Computed values

* ordered In0.6Al0.4P0.6Sb0.4 (space group Imm2), -0.5% strain applied along the [100] axis: evGW0@r2SCAN calculated smallest direct gap 1.249 eV
* Cd4STe3 (space group P-43m), on the lattice of Hg4STe3: DFT-HSE06 calculated smallest direct gap 1.369 eV, hole mass (harmonic mean over directions) 0.245 m_e
* C18H4Cl4N4S4 (space group P-1), at 1 GPa: rVV10 calculated smallest direct gap 1.170 eV
* C5H12Te4 (space group I-4): DD-RSH-CAM calculated smallest direct gap 4.334 eV
* rocksalt cadmium sulfide (space group Fm-3m), biaxially strained by +3.6% in the (111) plane, cell otherwise fixed: DFT-HSE06 calculated smallest direct gap 2.058 eV, energy relative to the unstrained cell 26.61 meV/atom, mean in-plane stress, positive in tension 5.692 GPa [experimental value: unstrained CdS (wurtzite, P63mc): band gap = 2.5 eV (bulk)]
* Sr2Ge3Se8 (space group C2/m): DFT-HSE06 calculated smallest direct gap 0.615 eV
* LiBiO2 (space group P6_3/mmc): DFT-HSE06 calculated smallest direct gap 3.408 eV, median energy of the optical transitions 6.903 eV
* LiH3N3C3O3Cl (space group R3m): PBEsol0 calculated smallest direct gap 7.332 eV
* Sn2Ge3SSe4 (space group R3m), +2.4% biaxial strain in the (10-10) plane, other dimensions held: DFT-r2SCAN calculated smallest direct gap 0.590 eV
* Au2AlBSe4 (space group I-4): DFT-HSE06 calculated smallest direct gap 1.327 eV
* BeNa2GeO4 (space group I-4): r2SCAN0 calculated smallest direct gap 7.087 eV
* RbScGaF7 (space group Amm2), +1.2% strain applied along the [001] axis: DFT-PBEsol calculated smallest direct gap 4.771 eV
* NaGaCr2O8 (space group C2/m), biaxially strained by +3.6% in the (100) plane, cell otherwise fixed: DFT-HSE06 calculated smallest direct gap 3.731 eV, energy relative to the unstrained cell 11.74 meV/atom, mean in-plane stress, positive in tension 3.695 GPa
* AuVF6 (space group R-3), +1% uniaxial strain along [0001]: GW (G0W0@PBEsol) calculated smallest direct gap 2.592 eV
* C6H4BrNO (space group P2_1/c), at p = 2 GPa: r2SCAN+D3(BJ)-ATM calculated smallest direct gap 2.867 eV
* Sr2Ca2SiGe (space group Imma), -1.5% biaxial strain in the (001) plane: DFT-HSE06 calculated smallest direct gap 0.901 eV, energy relative to the unstrained cell 2.672 meV/atom, mean in-plane stress, positive in tension -0.821 GPa
* Pb6CdSTe6 (space group R3m): DFT-HSE06 calculated smallest direct gap 1.054 eV
* PbSrTi2O6 (space group P4/mmm), constrained to the BaSrTi2O6 lattice: PBE0 calculated smallest direct gap 4.102 eV
* HfZrS2Se2 (space group P2/m): r2SCAN+rVV10 calculated smallest direct gap 0.949 eV
* delafossite LaCuO2 (space group R-3m): vdW-DF calculated smallest direct gap 2.855 eV
* C28H12F4N4O2S2 (space group P-1), at p = 4 GPa: GW (G0W0@r2SCAN) calculated smallest direct gap 1.219 eV
* C10H8I2N2Pt (space group C2/c), at p = 2 GPa: HSE06+D3 calculated smallest direct gap 2.463 eV
* lanthanum yttrium oxide (space group P-6m2), -1.6% (0001) biaxial strain: DFT-HSE06 calculated smallest direct gap 3.518 eV, hole mass (harmonic mean over directions) 1.519 m_e, energy relative to the unstrained cell 7.764 meV/atom, mean in-plane stress, positive in tension -3.657 GPa
* silver metaphosphate (space group R-3), constrained to the AgVO3 lattice: DFT (LDA) calculated smallest direct gap 0.409 eV